[SCAN] GeSi3C3Sn (P3m1), +3% biaxial strain in the (0001) plane: density of states within about 0.2 eV of the Fermi level = 0.105 states/eV per atom
[r2SCAN] tetragonal indium antimonide (P4/mmm): density of states within about 0.2 eV of the Fermi level = 0.540 states/eV per atom
[LAK] γ-TiCu (P4/nmm), +2.25% biaxial strain in the (001) plane: density of states within about 0.2 eV of the Fermi level = 0.514 states/eV per atom, mean Fermi velocity = 4.090 10⁵ m/s
[rSCAN] HfZrC2 (P4/mmm), -3% uniaxial strain along [100]: density of states within about 0.2 eV of the Fermi level = 0.120 states/eV per atom
[LAK] cubic Sr2VMoO6 (Fm-3m) (remark: not the ground state; doubtful): density of states within about 0.2 eV of the Fermi level = 0.364 states/eV per atom
[PW91] rhombohedral Au5Cu (R32): density of states within about 0.2 eV of the Fermi level = 0.318 states/eV per atom
[PBEsol] Gd2GeSi (Amm2), -1.6% biaxial strain in the (001) plane: density of states within about 0.2 eV of the Fermi level = 0.646 states/eV per atom, mean Fermi velocity = 3.443 10⁵ m/s, spin polarisation near the Fermi level = -23.02 %, largest spin moment on one atom = 6.895 μB, energy relative to the unstrained cell = 7.336 meV/atom, mean in-plane stress, positive in tension = -3.249 GPa
[PBEsol] MoRu2Ni2Al4 (P3m1), on the lattice of MoRu2Pt2Al4: density of states within about 0.2 eV of the Fermi level = 0.792 states/eV per atom
[PBEsol] NbW2CN2 (C2), +1.5% shear strain between [100] and [010]: density of states within about 0.2 eV of the Fermi level = 0.298 states/eV per atom, energy relative to the unstrained cell = 1.658 meV/atom, shear stress = 3.474 GPa
[PBE] MoAlN2 (P3m1): density of states within about 0.2 eV of the Fermi level = 0.766 states/eV per atom, mean Fermi velocity = 2.274 10⁵ m/s, shear modulus (Hill average) = 73.95 GPa, Young's modulus (Hill average) = 198.2 GPa, elastic constant C11 = 272.6 GPa, elastic constant C12 = 130.9 GPa
[PW91] LaTaTe (P4/nmm), at 4 GPa: density of states within about 0.2 eV of the Fermi level = 1.492 states/eV per atom
[PBE] cubic Sr2MgReO6 (Fm-3m), P = 5 GPa: density of states within about 0.2 eV of the Fermi level = 0.366 states/eV per atom, spin polarisation near the Fermi level = 68.79 %
[r2SCAN] HfNb3Si4 (Pmm2): density of states within about 0.2 eV of the Fermi level = 0.437 states/eV per atom
[PBE] tetragonal ZrNbO4 (P4/mmm), +2.4% uniaxial deformation along [001]: density of states within about 0.2 eV of the Fermi level = 0.777 states/eV per atom, energy relative to the unstrained cell = 8.114 meV/atom, uniaxial stress, positive in tension = 10.13 GPa
[r2SCAN+D3(BJ)] AgPb3 (Pm-3m) (remark: doubtful: the k-mesh, or the interpolation on it, may be too coarse): density of states within about 0.2 eV of the Fermi level = 0.504 states/eV per atom, mean Fermi velocity = 6.991 10⁵ m/s
[PBEsol] PdAuAg6 (P4/mmm), -3% uniaxial strain along [001], other dimensions held: density of states within about 0.2 eV of the Fermi level = 0.236 states/eV per atom, energy relative to the unstrained cell = 8.323 meV/atom, uniaxial stress, positive in tension = -5.457 GPa
[PBE+rVV10L] tetragonal HfSnSe4 (P4/mmm), same cell size and shape as HfVSe4: density of states within about 0.2 eV of the Fermi level = 0.446 states/eV per atom
[revPBE] tetragonal WHfCN (P4/mmm): density of states within about 0.2 eV of the Fermi level = 0.494 states/eV per atom, mean Fermi velocity = 6.420 10⁵ m/s
[LAK] orthorhombic IrRh (Pmmm), -1.5% strain along the [001] axis, no transverse cell relaxation: density of states within about 0.2 eV of the Fermi level = 1.048 states/eV per atom
[PBE] InSbPAs (Pmm2): density of states within about 0.2 eV of the Fermi level = 0.289 states/eV per atom
[LDA] orthorhombic Ga2Sb3N4As (Imm2) (remark: doubtful): density of states within about 0.2 eV of the Fermi level = 0.212 states/eV per atom
[PBEsol] Mn2NiS2Se (P3m1), -2% biaxial strain in the (11-20) plane: density of states within about 0.2 eV of the Fermi level = 0.569 states/eV per atom, spin polarisation near the Fermi level = 19.41 %, largest spin moment on one atom = 3.633 μB, energy relative to the unstrained cell = 6.351 meV/atom, mean in-plane stress, positive in tension = -3.159 GPa
[PBEsol] Ti3V2N5 (R-3m), at 15 GPa (remark: doubtful): density of states within about 0.2 eV of the Fermi level = 0.465 states/eV per atom
[rev-vdW-DF2] trigonal Cu2PbSnTe5 (P3m1): density of states within about 0.2 eV of the Fermi level = 0.579 states/eV per atom